First-principles data

KNaPbN2 [P-4m2], +0.75% uniaxial strain along [110] by rev-vdW-DF2 (remark: doubtful) → near-Fermi-level density of states (DOS, window half-width ≈ 0.2 eV) 0.175 states/eV per atom
hexagonal Cu1 Pt1 [#187] by DFT (PBE) → mean magnitude of the group velocity on the Fermi surface 7.284 10⁵ m/s, ΔE relative to Cmmm -47.81 meV/atom
BiAsSeTe2 [R3m], on the lattice of BiSbSeTe2 by PET-OMat-S+D3(BJ) (machine-learned potential) → softest optical mode frequency at q = 0 (negative if unstable) 29.61 cm-1
Fe2Co3Cu3 [P-4m2] by SevenNet-0 (machine-learned potential) → isotropic shear modulus μ (Hill approximation) 45.12 GPa, Hill Young's modulus E_H 124.3 GPa, elastic constant C11 211.5 GPa, elastic constant C12 161.3 GPa, elastic constant C13 150.1 GPa, elastic constant C33 190.3 GPa
orthorhombic Co1 Cu1 Ru1 [#44] by PET-OMat-S (machine-learned potential) → ΔH_f 0.25 eV per atom
CdFe2B2O7 [R-3c] by PBE+U → largest local magnetic moment (spin contribution) 4.210 μB
monoclinic Al1 La2 Lu1 O6 [#12] by PBE+D3 → hole effective mass (harmonic mean over directions) 1.401 m_e
trigonal Mo2 N3 Ta1 [#164], -1.5% isotropic strain within the (10-10) plane by PET-OMat-S (machine-learned potential) → strain energy 9.604 meV/atom, mean in-plane stress σ_∥ (positive = tensile) -9.975 GPa